Computed values

We ran r2SCAN+rVV10 on a substrate-free HfO2 film 6 cation layers thick, cut parallel to the (-111) plane of the monoclinic P21/c crystal (bare, doped with 1 La for Hf and 1 F for O per 44 Å² cell, dopants in the outermost cation layer) (remark: not checked against measurements) and found that its minimum separation d_min between lanthanum and fluorine atoms is 3.56 Å and its mean Δ(bond vector) far from dopants is 0.01 Å.